DFT results

[DFT-r2SCAN] Mg2Cd2HgTe5 (space group Imm2, orthorhombic), (100) face, 6.9 Å thick film: valence band maximum below the vacuum level = 5.62 eV
[DFT-r2SCAN] RbKZn2P2 (space group P-3m1, trigonal), (11-20) face, 8.1 Å thick film: valence band maximum below the vacuum level = 3.72 eV
[HISS] Cs2CaI4 (space group I4/mmm, tetragonal), (100) face, 12.1 Å thick film: valence band maximum below the vacuum level = 6.51 eV
[HISS] LuBiO4 (space group P2/c, monoclinic), (001) face, 10.8 Å thick film: valence band maximum below the vacuum level = 9.06 eV
[WC] BPSe4 (space group I-4), (100) surface, 5.6 Å film: valence band maximum below the vacuum level = 5.54 eV
[r2SCAN+D4] Cd2ZnSe3 (space group P31m, trigonal), (10-10) face, 18.8 Å thick film: valence band maximum below the vacuum level = 5.96 eV
[DFT (LDA)] Pb3O4 (space group Pbam, orthorhombic), (100) face, 13.6 Å thick film: valence band maximum below the vacuum level = 6.55 eV
[HISS] UO2F2 (space group R-3m), sheet, 3 layers: valence band maximum below the vacuum level = 11.22 eV
[DFT-HSE06] MgZnSi2O6 (space group C2/c), (001) surface, 9.9 Å film: valence band maximum below the vacuum level = 7.60 eV
[BEEF-vdW] GeAsSe, sheet: valence band maximum below the vacuum level = 4.95 eV
[HSEsol] Pb2SnS3 (space group Pmmn, orthorhombic), (100) face, 12.4 Å thick film: valence band maximum below the vacuum level = 4.67 eV
[HSEsol] K2AuAgO4 (space group Amm2), (010) surface, 10.7 Å film: valence band maximum below the vacuum level = 4.99 eV
[DFT-HSE06] CsAu2P (space group Cmcm, orthorhombic), (010) face, 7.2 Å thick film: valence band maximum below the vacuum level = 3.38 eV
[HSE12] ScAlN2, (001) film, about 8 Å thick ({100} on the underlying cubic axes): valence band maximum below the vacuum level = 3.74 eV
[DFT-r2SCAN] VNbO4 (space group P-42_1m, tetragonal), (100) face, 4.7 Å thick film: valence band maximum below the vacuum level = 5.69 eV
[LAK] SnSSe (space group P6_3mc, hexagonal), 2D form, 4 layers thick (remark: doubtful): valence band maximum below the vacuum level = 6.82 eV